Calculated properties

amorphous indium zinc oxide with an atomic In:Zn ratio of 2:1, Zn atom (bonded to 4 O; 2.47 Å from the defect) at interstitial H (charge -1; as a hydroxyl; nearest metals Zn at 2.5 Å, Zn at 2.6 Å, Zn at 2.6 Å, In at 2.7 Å and In at 2.8 Å) | HSE06 on r2SCAN geometries (remark: such values missed their lab check; a learned potential made the glass; it may ionize in a larger cell; metals trap two of the electrons, and in HSE06 such forms are almost never as stable as charge +1) | zinc-67 quadrupolar coupling C_Q: 38.6 MHz
amorphous indium zinc oxide with an atomic In:Zn ratio of 1:5, Zn atom (bonded to 4 O; 3.56 Å from the defect) at an O vacancy holding two H (charge 0; as two H on metals; the missing O was bonded to 4 Zn; nearest metals Zn at 1.9 Å, Zn at 1.9 Å, Zn at 2.3 Å, Zn at 2.4 Å and Zn at 3.1 Å) | LAK on r2SCAN geometries (remark: such values missed their lab check; a learned potential made the glass) | zinc-67 quadrupolar coupling C_Q: 23.6 MHz
amorphous In-Ga-Zn-O (In:Ga:Zn = 2:1:3), Zn atom (bonded to 4 O; 2.79 Å from the defect) at an O vacancy (charge 0; the missing O was bonded to 3 In and 1 Zn; nearest metals In at 1.9 Å, Zn at 2.3 Å, In at 2.4 Å, In at 2.5 Å and Zn at 2.8 Å) | DFT (r2SCAN) (remark: such values missed their lab check; a learned potential made the glass; it may ionize in a larger cell) | zinc-67 quadrupolar coupling C_Q: 21.1 MHz | quadrupolar asymmetry: 0.49
amorphous gallium zinc oxide with an atomic Ga:Zn ratio of 1:2, Zn atom (bonded to 4 O; 3.36 Å from the defect) at an O vacancy (charge 0; the missing O was bonded to 1 Ga and 2 Zn; nearest metals Zn at 1.6 Å, Zn at 1.6 Å, Ga at 1.6 Å, Zn at 3.3 Å and Zn at 3.4 Å) | HSE06 on r2SCAN geometries (remark: such values missed their lab check; a learned potential made the glass) | zinc-67 quadrupolar coupling C_Q: 12.7 MHz
amorphous indium zinc oxide with an atomic In:Zn ratio of 1:2, Zn atom (bonded to 4 O; 3.01 Å from the defect) at interstitial H (charge -1; as a hydroxyl; nearest metals Zn at 2.2 Å, Zn at 2.2 Å, Zn at 2.6 Å, In at 2.7 Å and In at 2.9 Å) | LAK on r2SCAN geometries (remark: such values missed their lab check; a learned potential made the glass; it may ionize in a larger cell; metals trap two of the electrons, and in HSE06 such forms are almost never as stable as charge +1) | zinc-67 quadrupolar coupling C_Q: -13.1 MHz
amorphous indium zinc oxide with an atomic In:Zn ratio of 1:3, Zn atom (bonded to 4 O; 2.96 Å from the defect) at an O vacancy (charge 0; the missing O was bonded to 1 In and 3 Zn; nearest metals Zn at 1.5 Å, Zn at 1.5 Å, In at 2.1 Å, Zn at 2.5 Å and Zn at 3.0 Å) | HSE06 on r2SCAN geometries (remark: such values missed their lab check; a learned potential made the glass; it may ionize in a larger cell) | zinc-67 quadrupolar coupling C_Q: 32.0 MHz
amorphous gallium zinc oxide with an atomic Ga:Zn ratio of 1:5, Zn atom (bonded to 4 O; 2.57 Å from the defect) at an O vacancy holding one H (charge -1; as H on metal; the missing O was bonded to 1 Ga and 3 Zn; nearest metals Ga at 1.6 Å, Zn at 1.7 Å, Zn at 2.1 Å, Zn at 2.2 Å and Zn at 3.0 Å) | LAK on r2SCAN geometries (remark: such values missed their lab check; a learned potential made the glass; it may ionize in a larger cell; metals trap two of the electrons, and in HSE06 such forms are almost never as stable as charge +1; the sign means little, as η is near 1) | zinc-67 quadrupolar coupling C_Q: 18.3 MHz
amorphous In-Ga-Zn-O (In:Ga:Zn = 1:1:4), Zn atom (bonded to 4 O; 3.88 Å from the defect) at interstitial H (charge +1; as a hydroxyl; nearest metals Zn at 2.4 Å, Ga at 2.4 Å, Zn at 2.6 Å, In at 2.7 Å and Ga at 2.8 Å) | LAK on r2SCAN geometries (remark: such values missed their lab check; a learned potential made the glass; includes a lasting rearrangement of the glass) | zinc-67 quadrupolar coupling C_Q: -17.1 MHz